DFT results

When H2O adsorbed on Ir(111) with a precoverage of 2.9 CH2CHCH2 nm⁻² (simulation cell of 1.03 nm² in the surface plane) is calculated with rev-vdW-DF2, the O-H bond length within the adsorbate is 0.98 Å.